DFT results

BaIn2Ir4Sn4 [I-42m], Ga substituting for Sn, 1 in 12 / r2SCAN / energy of substitution: 0.30 eV
TlCrOsO6 [P312] / LDA (remark: doubtful: the moment doesn't fit the electron count, so bands are partly filled on this k-mesh) / theoretical energy separation between the highest filled and lowest empty states: 0.000 eV
Sc4C3 [I-43d], Ru substituting for Sc, 1 in 16 / PBEsol+DMFT / maximum dynamically screened moment of a d shell in the paramagnetic state: 0.191 μB / largest instantaneous d-shell moment m_inst: 1.474 μB
BaRh3Ge2 [P6/mmm], Sr at the Ba position (Sr(Ba)), substitution level 1/6 / TPSS (remark: doubtful: it includes the strain energy of another functional's geometry) / energy of substitution: -0.12 eV
Ta4AlSi [P4/mcc], Nb at the Ta position (Nb(Ta)), substitution level 1/16 / r2SCAN / electronic density of states near the Fermi level (within about 0.4 eV): 0.556 states/eV per atom
In5AlAs6 [P-1] / r2SCAN+rVV10 / electronic density of states near the Fermi level (within about 0.4 eV): 0.466 states/eV per atom
A15 triniobium aluminide, Cd at the Al position (Cd(Al)), dopant: Cd, 12.5% / HSE06 / electronic density of states near the Fermi level (within about 0.4 eV): 0.941 states/eV per atom
MnCo [Pmma], (100)-oriented surface, film thickness 9.7 Å / r2SCAN / WF: 5.32 eV
SrMnSb2 [P4/nmm], (100)-oriented surface, film thickness 4.4 Å / SCAN+rVV10 (remark: not the ground state) / magnetic moment per atom: 1.04 μB/atom
Ru2Al3 [I4/mmm], (110)-oriented surface, film thickness 6.5 Å / LDA / WF: 4.83 eV
Ti4NbMo3C4 [R3m], neutral Nb-on-Mo antisite (Nb(Mo)), 24-atom simulation cell, with respect to the elemental phases / r2SCAN / E_form: -0.58 eV
UCoSn [P-62m] / r2SCAN (remark: doubtful) / electronic density of states near the Fermi level (within about 0.2 eV): 0.718 states/eV per atom / spin polarization near the Fermi level: 68.63 % / max. atomic spin moment m_s: 2.283 μB